[HSE06@PBE] GeO4Si (P21), neutral silicon monovacancy, 24-atom simulation cell: computed largest eigenvalue gap in the neighborhood of the Fermi level = 2.055 eV, computed energy gap between occupied and unoccupied states = 2.016 eV, net spin magnetic moment per cell = 4 μB, largest local spin magnetic moment μ_spin = 0.572 μB